First-principles data

Calculations on a neutral nickel antisite on the arsenic site (5-fold site) in Y2Ni4CuAs3 (#115) (30-atom cell) with r2SCAN yield a mean outward shift of the defect site's first shell of neighbours of -0.008 Å and a largest shift of a host atom of 0.067 Å.